Benchmark for YIr4B4 (P42/n)

Lattice constant a. Calculations give 7.604 Å with r²SCAN. Experiment gives 7.547 Å (NdCo4B4 type, X-ray diffraction).

Lattice constant c. Calculations give 3.962 Å with r²SCAN. Measurements give 3.98 Å (NdCo4B4 type, X-ray diffraction).